Task: estimate the r²SCAN result for Sc4CSeS2 (No. 66).
Answer: density 4.008 g cm⁻³, average nearest-neighbour interatomic distance 2.449 angstrom, length of lattice vector a 7.294 angstrom, b 10.46 angstrom and c-axis length 7.276 angstrom

Task: estimate the TM result for As10Te3 (No. 166) (under 1.5 GPa).
Answer: calculated Eg 0.0 eV

Task: estimate the PET-MAD-S 1.6 (machine-learned potential) result for Ag5Sn2 (No. 2) ((010) biaxial strain, ε = +1.6%).
Answer: cell volume per atom 20 A^3/atom

Q: What does HSE06+D3 give for C20H16Br2 (No. 2) ((001) biaxial strain, ε = +1.5%)?
A: The calculated Eg is 4.3 eV.

Task: estimate the HSE06 result for Al5B2P2As5 (R3m) (+1% biaxial strain in the (0001) plane).
Answer: calculated Eg^dir 1.064 eV

Task: estimate the PBEsol result for TaZrCo4Mo2 (P-4m2).
Answer: DOS within ~0.2 eV of EF 0.975 states/eV per atom

Q: What does v2-sregTM give for Nb6InGa (No. 200) (uniaxial [111] strain of +2.4%, laterally clamped) (remark: doubtful: the cells may differ in a second way, such as a distortion that only some of them made, so their differences needn't come from the stated change)?
A: The DOS within ~0.2 eV of EF is 1.374 states/eV per atom.

Q: What does HSE06 give for Pt2Ni3Al5 (No. 12)?
A: The cell volume per atom is 13 A^3/atom.